{"formula": "thermal Ru ALD on the Ru(10-11) surface with Ru(PhEt)(1,3-CHD) precursor followed by H2O co-reactant", "case": "doses: 10 Pa for 2 s then 100 Pa for 10 s, with 5 s purges, PhEt: ethylbenzene, chd: 1,3-cyclohexadiene", "xc": "a mean-field microkinetic model on r²SCAN+rVV10//rev-vdW-DF2 (worse than guessing on published processes)", "remark": "this model missed its lab check; the model has no sink for the precursor's carbon, so any that stays limits growth; no sign that the precursor is stable", "highest temperature of the ALD window, scanned from 50 to 400 °C [°C]": 400}
{"formula": "Ni on Ni(111) by thermal ALD, Ni(Me-amd)2/H2", "case": "doses: 10 Pa for 2 s then 100 Pa for 10 s, with 5 s purges, Me-amd: N,N'-dimethylacetamidinate", "xc": "a mean-field microkinetic model on optB88-vdW//rev-vdW-DF2 (worse than guessing on published processes)", "remark": "this model missed its lab check; the model has no sink for the precursor's carbon, so any that stays limits growth; no sign that the precursor is stable", "highest temperature of the ALD window, scanned from 50 to 400 °C [°C]": 400}
{"formula": "thermal ALD of copper films on the Cu(111) substrate by sequential exposures to [Cu(acac)2] and H2", "case": "doses: 10 Pa for 2 s then 100 Pa for 10 s, with 5 s purges, acac: acetylacetonate", "xc": "a mean-field microkinetic model on optB88-vdW//rev-vdW-DF2 (worse than guessing on published processes)", "remark": "this model missed its lab check; the precursor already loosens a ligand as it lands; the model has no sink for the precursor's carbon, so any that stays limits growth; no sign that the precursor is stable; the window has gaps", "highest temperature of the ALD window, scanned from 50 to 400 °C [°C]": 400}
{"formula": "plasma-free ALD of Ir metal on Ir(100) by successive pulses of Ir(CH2CHCH2)3, O3 and H2", "case": "doses: 10 Pa for 2 s then 100 Pa for 10 s then 100 Pa for 10 s, with 5 s purges", "xc": "a mean-field microkinetic model on r²SCAN+rVV10//rev-vdW-DF2 (worse than guessing on published processes)", "remark": "this model missed its lab check; the model has no sink for the precursor's carbon, so any that stays limits growth; no sign that the precursor is stable", "highest temperature of the ALD window, scanned from 50 to 400 °C [°C]": 400}
{"formula": "thermal ALD of Rh on Rh(211) from Rh(EtCp)(chd), then O2, then H2", "case": "doses: 10 Pa for 2 s then 100 Pa for 10 s then 100 Pa for 10 s, with 5 s purges, chd: 1,3-cyclohexadiene", "xc": "a mean-field microkinetic model on optB88-vdW//rev-vdW-DF2 (worse than guessing on published processes)", "remark": "this model missed its lab check; every site acts as a step edge in the model; the precursor already loosens a ligand as it lands; the model has no sink for the precursor's carbon, so any that stays limits growth; no sign that the precursor is stable; saturation is unsure, as dense layers rebuild the surface", "highest temperature of the ALD window, scanned from 50 to 400 °C [°C]": 400}